First-principles data

- gas-phase dissociation WHEt5⁻ (rearranged) → WEt5⁻ (rearranged) + H: ωB97M-V//ωB97X-D3(BJ) (remark: not checked against measurements) dissociation energy at 0 K 2.38 eV
- β-Ga2O3 in C2/m, no. 12, V_Ga–Sn_Ga complex, charge -1, spin 1/2, on the Ga site with 4 O at a mean 1.84 Å and the Ga site with 4 O at a mean 1.84 Å, about Cs symmetry, nucleus: Sn with 6 O at 2.02 to 2.06 Å, part of the defect, 3.71 Å from the atom with the most spin: HSE06 (remark: this charge is never the stable one; the isotropic part lacks core polarization) principal ¹¹⁹Sn hyperfine value (smallest in size) 2.14 MHz, principal ¹¹⁹Sn hyperfine value (middle in size) 3.74 MHz, principal ¹¹⁹Sn hyperfine value (largest in size) 4.03 MHz
- monoclinic HfO2 in P21/c, no. 14, S_O–Ba_Hf complex, in its lowest form at each charge: HSE06 (remark: not checked against measurements) lowest principal value of the elastic dipole (positive if it expands the crystal) (charge +2, Fermi level at the valence band top) 19.9 eV, middle principal value of the elastic dipole (positive if it expands the crystal) (charge +2, Fermi level at the valence band top) 28.9 eV, highest principal value of the elastic dipole (positive if it expands the crystal) (charge +2, Fermi level at the valence band top) 37.8 eV
- single silicon vacancy near the boundary between SiO2 and (110) Si0.75Ge0.25 epitaxially strained to Si, 6.7 Å into the Si0.75Ge0.25 from interface 1, at a site bonded to 2 Ge + 2 Si: HSE06 (remark: one site in one model; this method missed its lab check) isotropic Si-29 hyperfine coupling of the atom with the most spin (charge state +1) -294.3 MHz